Simulation summary

formula  symmetry  system  theory  remark  result
SnSe2  P63/mmc  -  HSE06  doubtful  mean density of states in a window of roughly ±0.2 eV centred on E_F 0.253 states/eV per atom
1T-CrS2  -  -  MACE-MPA-0 (machine-learned potential)  doubtful: it includes the strain energy of another functional's geometry  formation energy from the elements -0.5 eV per atom
InAlB2N4  I-42m  -  HSE06  -  theoretical energy gap 4.2 eV
W6Ru7  R-3m  -  HSEsol  -  theoretical energy gap 0.0 eV
Ga5P2AsSb2  I-4m2  -  r2SCAN  -  electron effective mass 0.07 m0
CaAgAsS4  I-4  -  HSE06  -  theoretical energy gap 3.0 eV
HfTi2Zn2Al2  C2/m  -  r2SCAN-L  -  mean density of states in a window of roughly ±0.4 eV centred on E_F 0.738 states/eV per atom
Ti2Nb2MoNi  P4mm  -  SevenNet-l3i5 (machine-learned potential)  -  wavenumber of the lowest-lying optical phonon at the Brillouin zone centre (negative if imaginary) 64.80 1/cm
TaPdHg2  P4/mmm  on the lattice of ZrPdHg2  MS-PBEl  doubtful  mean Fermi speed 3.414 10⁵ m/s
CaB2GeO6  R-3  -  PBEsol  without LO-TO splitting  maximum zone-center phonon frequency (no LO-TO splitting) 1226 1/cm
NaCP  Cm  at 0.5 GPa  optPBE-vdW  doubtful  hole conductivity effective mass (directional harmonic mean) 1.700 m0
Sc5Bi4S  I4/mmm  -  PBEsol  -  atomic volume 24 Å³ per atom
WCo3Si5  I-4m2  -  GFN1-xTB (tight binding)  -  wavenumber of the lowest-lying optical phonon at the Brillouin zone centre (negative if imaginary) 82.45 1/cm
MgNiSn2O6  R3  spins alternating (10-10) planes  r2SCAN50  -  largest on-site spin moment 1.843 Bohr magnetons; ΔE relative to the ferromagnetic (FM) start 0.83 meV per Ni atom
Rh2In2Sn  P-3m1  -  r2SCAN  -  atomic volume 19 Å³ per atom
Ta2MoGe2Si4  C222  -  PET-OMat-S (machine-learned potential)  -  wavenumber of the lowest-lying optical phonon at the Brillouin zone centre (negative if imaginary) 114.3 1/cm
SnZr3S4Se4  P3m1  -  GFN1-xTB (tight binding)  doubtful: it relaxed to a cell whose proportions differ from the given one's by over 8%  modulus of rigidity (Hill average) 15.19 GPa; E_Hill 41.00 GPa; single-crystal elastic constant C11 96.54 GPa; single-crystal elastic constant C12 32.56 GPa; single-crystal elastic constant C13 27.07 GPa
RbBe4As3  P4/mmm  -  LDA  -  modulus of rigidity (Hill average) 36.88 GPa; E_Hill 89.90 GPa; single-crystal elastic constant C11 146.8 GPa; single-crystal elastic constant C12 8.35 GPa; single-crystal elastic constant C13 25.29 GPa
Ga2B2NP3  P3m1  -  PBEsol  -  formation energy from the elements 0.2 eV per atom
K2Ti4O9  C2/m  at 4 GPa  HSE06  -  atomic volume 13 Å³ per atom
CoNi3Cu4  Cmm2  -  HISS  doubtful  atomic volume 12 Å³ per atom
Sr2ZnWO6  Fm-3m  -  r2SCAN  -  formation energy from the elements -2.7 eV per atom
SnSi5N8  F-43m  -  rev-vdW-DF2  -  atomic volume 9 Å³ per atom
In2Ga3As2Bi3  Imm2  +1.5% biaxial strain in the (001) plane  r2SCAN  -  d_max from In to its first coordination shell 2.880 Å; strain along the (001) plane normal -1.536 %
HfZrTa4Mo2C6  Pm  -  r2SCAN  -  formation energy from the elements -0.6 eV per atom
AgNiI4  C2  -  SOGGA11  doubtful: it includes the strain energy of another functional's geometry  formation energy from the elements 0.2 eV per atom
PbHg4SeTe4  Imm2  -  r2SCAN-L  -  hole conductivity effective mass (directional harmonic mean) 2.617 m0
Mg5Pd3  Cmmm  -  r2SCAN  -  mean density of states in a window of roughly ±0.2 eV centred on E_F 0.353 states/eV per atom
MoPt3Si2  P4/mmm  -  HSE12  -  theoretical energy gap 0.0 eV
Cs2PbHgCl6  Fm-3m  -2.4% uniaxial strain along [111]  r2SCAN  -  theoretical energy gap 1.6 eV
Ru3PtPdNi7  Pmmm  -  PBEsol  -  formation energy from the elements 0.2 eV per atom
GdC2  C2/c  -  HSE06  -  atomic volume 15 Å³ per atom